DFT results

At the r²SCAN+rVV10 level, monoclinic Mn1 Pu2 Rb2 Se6 (space group C2/m) shows a spin splitting between the valence band edges of 0.78 eV and a width of the fully spin-polarized energy window above the CBM of 1.53 eV.

At the r²SCAN+rVV10 level, rhombohedral neptunyl fluoride (space group R-3m) shows a spin splitting between the valence band edges of 1.33 eV and a width of the fully spin-polarized energy window above the CBM of 0.50 eV.